First-principles data

| Crystal | System | Theory | Remark | (−/+) level's depth below the conduction band minimum [eV] | (−/+) level relative to the valence band maximum [eV] |
|---|---|---|---|---|---|
| N on O's site in amorphous InGaZnO4 | at an O site originally bonded to Ga at 1.88 Å, Ga at 1.96 Å, Zn at 2.08 Å, In at 2.28 Å | DD-PBE0 | a learned potential made the glass; not checked against measurements, and a related check on crystals missed; one site in one model | 1.15 | 2.45 |